First-principles data

rev-vdW-DF2 run on the sublimation Ru2(C5H4Me)2(CO)4(s) → Ru2(C5H4Me)2(CO)4(g), molecular crystal, space group P21/c, 2 formula units per primitive cell (remark: this method missed its lab check on differences between like compounds; this functional's sublimation energies depend on the pseudopotentials) finished: energy of sublimation in the static-lattice approximation = 133.5 kJ mol⁻¹, molar enthalpy of sublimation at T = 298 K, taken as the electronic sublimation energy minus 2RT = 128.5 kJ mol⁻¹, E(unrelaxed isolated molecule) − E(crystal per molecule) = 139.4 kJ mol⁻¹, molecular relaxation energy (gas-phase minimum minus isolated molecule at its crystal geometry) = -5.9 kJ mol⁻¹